Relaxed structures from a DFT study of interstitial Ni at the perfect basal screw dislocation in GaN (P63mc)

They can include metastable forms and reference structures, such as a clean host or a free molecule. Learned potentials proposed many of the starting structures, and made any amorphous part.

The defect in the dipole's cell (Ga288N288Ni), relaxed in r2SCAN:
577
Lattice="16.6421 -15.5336 1.5917 16.5744 15.5336 -1.592 0 0 12.7345" pbc="T T T"
N 23.274 7.423 -0.72
Ga 10.371 8.066 -0.61
N 12.213 7.442 -0.467
Ga 21.44 8.089 -0.532
N 21.44 10.042 -0.505
Ga 12.219 10.656 -0.471
N 21.434 4.862 -0.427
Ga 12.221 5.494 -0.414
N 17.738 7.458 -0.416
Ga 15.898 8.09 -0.399
N 15.902 10.04 -0.397
Ga 17.74 10.681 -0.398
N 15.904 4.864 -0.316
Ga 17.739 5.507 -0.332
N 17.738 12.631 -0.322
Ga 15.899 13.265 -0.291
N 12.202 2.261 -0.185
Ga 15.89 2.914 -0.15
Ga 21.329 2.915 -0.197
N 17.722 2.274 -0.143
N 23 2.079 -0.043
N 15.928 -0.318 0.135
Ga 17.758 0.326 0.112
N 21.407 -0.4 0.249
Ga 12.238 0.317 0.178
N 3.863 2.274 0.208
Ga 29.746 2.91 0.18
N 17.769 -2.906 0.327
Ga 15.931 -2.268 0.299
N 12.245 -2.916 0.384
Ga 21.44 -2.331 0.445
N 10.428 -0.324 0.374
N 26.025 2.236 0.358
Ga 10.413 -2.267 0.525
N 10.406 -5.493 0.639
Ga 23.205 0.157 0.644
Ga 7.61 2.901 0.563
N 7.613 4.85 0.618
Ga 26.06 5.486 0.594
Ga 23.308 -4.881 0.695
N 23.29 -2.936 0.708
Ga 6.703 -4.847 0.923
N 24.23 4.844 0.938
Ga 24.204 8.078 0.851
N 27.024 -5.522 0.971
N 6.691 -2.893 0.956
Ga 9.445 5.481 0.973
N 9.434 7.431 0.967
Ga 27.037 -2.306 1.111
Ga 24.231 2.901 1.084
N 20.502 7.458 1.073
Ga 13.137 8.081 1.133
N 13.143 10.028 1.127
Ga 20.507 10.679 1.103
N 28.872 -2.932 1.226
Ga 4.856 -2.27 1.17
N 9.392 2.247 1.244
N 13.146 4.857 1.202
Ga 20.502 5.51 1.171
N 14.977 7.451 1.193
Ga 18.662 8.094 1.168
N 18.666 10.044 1.183
Ga 14.979 10.673 1.198
N 27.101 -0.361 1.339
Ga 6.645 0.35 1.315
N 18.66 4.872 1.266
Ga 14.98 5.502 1.262
N 14.984 12.621 1.287
Ga 18.662 13.267 1.277
N 4.84 -0.32 1.389
N 20.404 2.257 1.423
Ga 13.132 2.91 1.397
Ga 18.608 2.922 1.449
N 32.543 -0.319 1.462
Ga 1.154 0.328 1.482
Ga 28.892 0.312 1.454
N 14.963 2.27 1.457
N 15.007 -13.264 1.718
Ga 18.683 -12.613 1.75
N 18.656 -0.328 1.744
Ga 14.996 0.321 1.708
N 13.172 -0.323 1.784
Ga 20.472 0.322 1.768
N 28.837 2.261 1.773
Ga 4.797 2.925 1.84
N 18.699 -10.663 1.91
Ga 15.016 -10.032 1.911
N 15.007 -2.91 1.905
Ga 13.17 -2.271 1.949
Ga 18.682 -2.276 1.921
Ga 27.012 2.908 1.928
N 13.181 -10.675 1.968
Ga 20.536 -10.025 2.002
N 15.01 -8.081 1.986
Ga 13.17 -7.447 2.046
Ga 18.693 -7.444 2.011
N 18.691 -5.496 2.004
Ga 15.01 -4.859 1.989
N 20.514 -2.926 2.046
Ga 9.444 0.319 1.956
N 6.591 2.241 2.027
N 20.533 -8.078 2.104
N 13.172 -5.498 2.064
Ga 20.532 -4.872 2.092
N 9.47 -8.092 2.209
Ga 9.472 -4.855 2.243
N 9.463 -2.905 2.157
N 24.299 -0.373 2.215
N 27.005 4.855 2.151
Ga 6.665 5.484 2.201
Ga 24.239 -7.464 2.32
N 24.246 -5.513 2.306
Ga 24.256 -2.311 2.318
N 7.636 -5.498 2.489
Ga 26.087 -4.885 2.549
Ga 7.641 -2.255 2.537
Ga 23.27 5.493 2.54
N 23.27 7.445 2.466
N 10.388 4.847 2.604
Ga 10.368 8.073 2.574
Ga 21.432 8.093 2.649
N 26.083 -2.939 2.657
N 12.209 7.445 2.718
N 21.438 10.045 2.678
Ga 12.213 10.663 2.712
N 3.924 -2.903 2.76
Ga 29.789 -2.278 2.844
N 7.688 -0.312 2.753
N 23.189 2.22 2.795
Ga 10.376 2.905 2.835
N 21.432 4.868 2.757
Ga 12.219 5.496 2.77
N 17.737 7.46 2.768
Ga 15.897 8.092 2.785
N 15.902 10.041 2.788
Ga 17.741 10.68 2.784
Ga 26.068 0.309 2.889
Ga 21.396 2.909 2.939
N 15.899 4.866 2.869
Ga 17.734 5.512 2.851
N 17.74 12.63 2.862
Ga 15.902 13.264 2.894
N 2.083 -0.317 3.048
N 29.813 -0.33 3.024
Ga 3.905 0.339 3.03
N 12.201 2.262 2.999
Ga 15.871 2.917 3.041
Ga 31.629 0.322 3.079
N 17.692 2.272 3.056
N 17.763 -13.26 3.319
Ga 15.933 -12.619 3.323
N 15.91 -0.321 3.323
Ga 17.733 0.327 3.303
N 21.44 -0.328 3.41
Ga 12.236 0.317 3.36
N 3.865 2.274 3.392
Ga 29.765 2.916 3.367
N 15.941 -10.669 3.489
Ga 17.776 -10.027 3.507
N 17.759 -2.908 3.518
Ga 15.922 -2.27 3.485
N 26.014 2.253 3.507
N 21.465 -10.659 3.595
Ga 12.261 -10.03 3.584
N 12.244 -8.08 3.646
N 17.772 -8.078 3.596
Ga 15.932 -7.443 3.579
N 15.931 -5.494 3.584
Ga 17.769 -4.857 3.587
N 12.245 -2.916 3.567
Ga 21.458 -2.28 3.628
N 10.427 -0.323 3.556
Ga 23.247 0.356 3.604
Ga 21.465 -7.451 3.713
N 21.467 -5.502 3.699
Ga 12.245 -4.863 3.661
Ga 10.413 -2.266 3.707
Ga 7.611 2.902 3.749
Ga 10.403 -7.445 3.787
N 10.406 -5.495 3.82
N 7.614 4.85 3.803
Ga 26.062 5.506 3.777
N 23.303 -8.098 3.89
Ga 23.306 -4.87 3.876
N 23.288 -2.921 3.88
Ga 24.206 8.098 4.033
Ga 6.702 -4.847 4.103
N 6.692 -2.892 4.138
N 24.231 4.873 4.119
N 27.018 -5.512 4.153
Ga 24.229 2.927 4.185
Ga 9.444 5.486 4.157
N 9.432 7.437 4.151
Ga 27.027 -2.276 4.284
Ga 20.496 5.513 4.347
N 20.499 7.463 4.255
Ga 13.134 8.086 4.317
N 13.139 10.034 4.309
Ga 20.505 10.684 4.286
N 28.859 -2.923 4.406
Ga 4.856 -2.27 4.352
N 9.393 2.247 4.429
N 13.142 4.859 4.386
N 18.658 4.875 4.448
Ga 14.976 5.505 4.447
N 14.974 7.455 4.377
Ga 18.66 8.098 4.352
N 18.666 10.047 4.367
Ga 14.976 10.676 4.381
N 27.051 -0.329 4.456
Ga 6.646 0.351 4.498
N 14.978 12.625 4.469
Ga 18.661 13.269 4.461
N 4.841 -0.319 4.572
Ga 28.863 0.316 4.616
N 14.951 2.27 4.646
N 20.442 2.274 4.566
Ga 13.123 2.913 4.584
Ga 18.626 2.924 4.613
N 32.551 -0.32 4.651
Ga 1.159 0.328 4.668
N 15.02 -13.263 4.904
Ga 18.686 -12.612 4.932
N 18.665 -0.318 4.918
Ga 14.983 0.322 4.894
Ga 20.483 0.341 4.932
N 28.832 2.266 4.944
N 13.163 -0.323 4.969
Ga 4.797 2.926 5.025
N 18.701 -10.662 5.093
Ga 15.024 -10.028 5.095
N 15.003 -2.91 5.091
Ga 13.166 -2.271 5.134
Ga 18.684 -2.269 5.1
Ga 9.445 0.319 5.141
Ga 27.009 2.918 5.081
N 13.19 -10.67 5.151
Ga 20.537 -10.023 5.186
N 15.012 -8.078 5.171
Ga 13.173 -7.442 5.23
Ga 18.696 -7.44 5.194
N 13.171 -5.495 5.248
N 18.697 -5.49 5.188
Ga 15.009 -4.858 5.173
N 20.522 -2.903 5.219
N 6.591 2.241 5.211
N 20.534 -8.076 5.289
Ga 20.536 -4.856 5.271
N 9.465 -2.9 5.34
N 24.306 -0.326 5.259
N 27.009 4.864 5.323
N 9.469 -8.077 5.393
Ga 9.475 -4.848 5.424
Ga 6.664 5.488 5.384
Ga 24.238 -7.454 5.504
N 24.245 -5.5 5.486
Ga 24.249 -2.267 5.47
N 23.266 7.472 5.644
N 7.637 -5.484 5.673
Ga 26.083 -4.863 5.729
Ga 7.641 -2.253 5.72
Ga 23.267 5.527 5.706
N 26.074 -2.913 5.831
N 23.186 2.239 5.832
N 10.388 4.849 5.788
Ga 10.366 8.083 5.756
Ga 21.427 8.106 5.829
N 3.924 -2.899 5.944
N 7.689 -0.311 5.937
N 21.431 4.889 5.938
N 12.207 7.45 5.901
N 21.436 10.055 5.861
Ga 12.21 10.67 5.895
Ga 29.782 -2.273 6.023
Ga 26.061 0.322 6.041
Ga 10.375 2.906 6.021
Ga 12.218 5.5 5.955
Ga 17.73 5.515 6.031
N 17.735 7.463 5.951
Ga 15.895 8.094 5.968
N 15.901 10.043 5.97
Ga 17.739 10.683 5.967
N 17.737 12.633 6.044
Ga 21.395 2.936 6.096
N 15.897 4.868 6.05
Ga 15.898 13.267 6.076
N 2.084 -0.315 6.234
N 29.794 -0.324 6.191
Ga 3.906 0.34 6.214
N 12.2 2.263 6.187
N 17.7 2.276 6.224
Ga 15.875 2.919 6.219
Ga 31.619 0.322 6.256
N 17.771 -13.259 6.503
Ga 15.944 -12.616 6.507
N 15.906 -0.319 6.501
Ga 12.237 0.319 6.548
Ga 17.726 0.331 6.474
Ga 29.774 2.918 6.536
N 21.434 -0.306 6.571
Ga 23.24 0.375 6.644
N 3.865 2.275 6.577
N 15.947 -10.666 6.673
Ga 17.78 -10.023 6.691
N 17.761 -2.905 6.698
Ga 15.923 -2.268 6.667
N 10.427 -0.321 6.742
N 26.018 2.27 6.652
N 21.465 -10.658 6.779
Ga 12.266 -10.024 6.763
N 12.246 -8.074 6.828
N 17.774 -8.074 6.779
Ga 15.935 -7.44 6.762
N 15.933 -5.491 6.767
Ga 12.248 -4.858 6.845
Ga 17.771 -4.854 6.769
N 12.246 -2.912 6.753
Ga 21.459 -2.263 6.806
Ga 21.467 -7.442 6.895
N 21.471 -5.489 6.878
Ga 10.413 -2.264 6.892
Ga 7.609 2.903 6.932
Ga 26.069 5.528 6.946
Ga 10.407 -7.432 6.968
N 10.408 -5.485 7.003
N 23.294 -2.889 7.048
N 7.613 4.851 6.985
N 23.303 -8.092 7.072
Ga 23.309 -4.845 7.053
Ga 24.233 2.976 7.219
Ga 24.207 8.11 7.214
N 27.013 -5.499 7.333
Ga 6.701 -4.839 7.287
N 6.692 -2.886 7.322
N 24.236 4.911 7.266
Ga 9.443 5.488 7.339
N 9.43 7.439 7.33
N 20.495 7.479 7.435
Ga 4.855 -2.267 7.536
Ga 27.019 -2.262 7.462
Ga 20.485 5.534 7.522
Ga 13.135 8.087 7.499
Ga 18.655 8.103 7.535
N 13.14 10.036 7.489
Ga 20.503 10.687 7.471
N 28.853 -2.915 7.588
N 27.037 -0.315 7.623
N 9.391 2.248 7.614
N 13.146 4.859 7.569
N 18.654 4.882 7.627
Ga 14.979 5.505 7.632
N 14.975 7.455 7.561
N 18.663 10.052 7.55
Ga 14.976 10.677 7.564
Ga 18.659 13.27 7.644
Ga 6.646 0.351 7.682
N 20.434 2.29 7.726
N 14.977 12.626 7.652
N 4.841 -0.318 7.757
N 32.543 -0.317 7.831
Ga 1.154 0.33 7.85
Ga 28.856 0.319 7.791
N 14.963 2.272 7.831
Ga 13.131 2.912 7.768
Ga 18.619 2.933 7.786
N 15.025 -13.263 8.081
Ga 18.686 -12.611 8.119
N 18.645 -0.319 8.085
Ga 14.995 0.324 8.081
Ga 20.445 0.354 8.081
N 28.854 2.267 8.108
N 13.172 -0.32 8.155
Ga 4.797 2.926 8.208
Ga 27.046 2.931 8.211
N 13.193 -10.667 8.329
N 18.701 -10.661 8.278
Ga 15.026 -10.026 8.277
N 15.007 -2.906 8.276
Ga 13.17 -2.268 8.319
Ga 18.687 -2.268 8.281
Ga 9.445 0.32 8.326
Ga 20.537 -10.02 8.369
N 15.014 -8.076 8.354
Ga 13.175 -7.439 8.413
Ga 18.697 -7.437 8.378
N 13.173 -5.492 8.432
N 18.698 -5.487 8.371
Ga 15.011 -4.855 8.358
N 20.528 -2.899 8.395
N 24.29 -0.289 8.382
N 6.59 2.242 8.395
N 20.535 -8.072 8.47
Ga 20.539 -4.851 8.451
N 9.465 -2.897 8.524
N 27.012 4.875 8.489
N 9.472 -8.059 8.572
Ga 9.476 -4.845 8.609
Ga 6.664 5.488 8.566
Ga 24.237 -7.447 8.685
N 24.244 -5.49 8.664
Ga 24.241 -2.228 8.652
N 23.162 2.395 8.804
N 23.266 7.48 8.822
N 7.637 -5.475 8.856
Ga 26.08 -4.85 8.91
Ga 7.641 -2.253 8.905
Ga 23.262 5.538 8.867
Ga 10.368 8.076 8.933
N 26.066 -2.896 9.012
N 10.388 4.849 8.97
Ga 21.426 8.105 9.015
N 21.434 10.055 9.046
N 3.923 -2.896 9.128
N 7.688 -0.31 9.122
N 21.418 4.93 9.116
Ga 12.22 5.497 9.138
N 12.209 7.446 9.083
N 17.738 7.463 9.137
Ga 12.213 10.669 9.076
Ga 29.78 -2.27 9.204
Ga 26.047 0.339 9.222
Ga 10.376 2.906 9.203
Ga 21.378 2.996 9.246
N 15.904 4.866 9.235
Ga 17.739 5.513 9.221
Ga 15.898 8.093 9.152
N 15.901 10.043 9.153
Ga 17.739 10.684 9.153
N 17.736 12.634 9.228
Ga 15.897 13.267 9.259
N 2.08 -0.314 9.416
N 29.79 -0.32 9.368
Ga 3.904 0.34 9.398
Ga 31.614 0.324 9.437
N 12.201 2.263 9.369
N 17.722 2.277 9.413
Ga 15.89 2.916 9.406
Ga 23.092 0.551 9.576
N 17.764 -13.258 9.688
Ga 15.933 -12.617 9.694
N 15.926 -0.316 9.691
N 21.384 -0.306 9.696
Ga 12.238 0.318 9.732
Ga 17.755 0.329 9.671
Ga 29.745 2.914 9.733
N 3.863 2.275 9.76
N 26.112 2.277 9.768
N 15.942 -10.667 9.858
Ga 12.27 -10.02 9.943
Ga 17.777 -10.025 9.875
Ga 15.934 -7.44 9.947
N 12.247 -2.913 9.936
N 17.767 -2.9 9.883
Ga 15.929 -2.266 9.852
N 10.429 -0.322 9.926
N 21.465 -10.657 9.962
N 12.248 -8.072 10.011
N 17.773 -8.076 9.961
N 15.935 -5.49 9.951
Ga 12.248 -4.858 10.03
Ga 17.773 -4.851 9.954
Ga 21.471 -2.256 9.981
Ga 21.469 -7.443 10.076
N 21.476 -5.491 10.057
Ga 10.414 -2.265 10.077
Ga 7.61 2.902 10.114
Ga 26.083 5.524 10.128
Ga 10.41 -7.431 10.152
N 10.408 -5.484 10.188
Ga 23.311 -4.842 10.233
N 23.307 -2.875 10.238
Ga 24.339 3.012 10.192
N 7.614 4.851 10.168
N 23.304 -8.093 10.252
N 24.237 4.913 10.423
Ga 24.205 8.087 10.406
N 27.019 -5.51 10.504
Ga 6.701 -4.843 10.475
N 6.691 -2.889 10.507
Ga 9.444 5.486 10.522
N 9.433 7.438 10.514
Ga 27.021 -2.27 10.649
N 20.5 7.472 10.627
Ga 4.855 -2.269 10.721
Ga 20.499 5.526 10.727
N 14.977 7.452 10.744
Ga 13.136 8.083 10.682
Ga 18.66 8.101 10.722
N 13.141 10.031 10.672
N 18.664 10.049 10.734
Ga 14.977 10.675 10.748
Ga 20.506 10.682 10.657
N 28.859 -2.918 10.77
N 27.045 -0.322 10.806
N 9.392 2.248 10.796
N 13.147 4.857 10.751
N 18.667 4.873 10.816
Ga 14.981 5.503 10.814
N 14.978 12.625 10.836
Ga 18.66 13.268 10.828
N 4.84 -0.319 10.94
Ga 6.645 0.351 10.866
N 20.498 2.283 10.918
Ga 13.133 2.911 10.95
N 32.54 -0.317 11.012
Ga 1.151 0.329 11.033
Ga 28.859 0.32 10.972
N 14.965 2.27 11.01
Ga 18.656 2.919 10.976
N 15.007 -13.261 11.27
Ga 18.683 -12.612 11.302
N 13.174 -0.322 11.337
N 18.703 -0.309 11.286
Ga 14.998 0.322 11.263
Ga 20.548 0.337 11.305
N 28.811 2.265 11.316
Ga 4.796 2.925 11.391
N 13.182 -10.672 11.517
N 18.7 -10.662 11.461
Ga 15.018 -10.03 11.463
N 15.011 -8.08 11.537
Ga 15.011 -4.857 11.541
N 15.008 -2.908 11.458
Ga 13.171 -2.27 11.502
Ga 18.697 -2.263 11.465
Ga 9.444 0.319 11.509
Ni 24.035 1.227 11.487
Ga 26.965 2.893 11.466
Ga 20.536 -10.023 11.552
Ga 13.172 -7.444 11.6
Ga 18.695 -7.442 11.561
N 13.173 -5.496 11.617
N 18.697 -5.493 11.553
Ga 20.538 -4.865 11.628
N 20.53 -2.915 11.563
N 6.591 2.241 11.578
N 20.535 -8.075 11.651
N 9.463 -2.903 11.708
N 26.988 4.846 11.689
N 9.476 -8.067 11.756
N 24.246 -5.498 11.847
Ga 9.473 -4.852 11.795
Ga 6.664 5.486 11.75
Ga 24.237 -7.454 11.866
Ga 24.279 -2.341 11.877
N 7.636 -5.491 12.043
N 24.475 -0.472 12.014
Ga 26.1 -4.891 12.097
Ga 7.641 -2.255 12.089
Ga 23.283 5.456 12.079
N 26.115 -2.96 12.206
N 10.389 4.848 12.153
N 3.923 -2.9 12.313
N 7.688 -0.312 12.305
Ga 29.781 -2.275 12.389
Ga 10.377 2.905 12.385
Ga 26.185 0.257 12.51
N 2.081 -0.316 12.599
N 29.787 -0.324 12.557
Ga 3.904 0.339 12.581
Ga 31.614 0.321 12.622
N 17.761 -13.259 12.871
Ga 15.93 -12.619 12.877
N 15.94 -10.669 13.041
N 21.464 -10.658 13.145
Ga 12.252 -10.039 13.133
Ga 17.775 -10.027 13.058
N 17.772 -8.079 13.144
Ga 15.933 -7.443 13.13
N 15.934 -5.494 13.134
Ga 17.773 -4.857 13.135
N 12.242 -8.086 13.196
N 21.463 -5.5 13.245
Ga 12.246 -4.862 13.214
Ga 21.463 -7.451 13.261
Ga 10.404 -7.443 13.343
N 23.303 -8.095 13.436
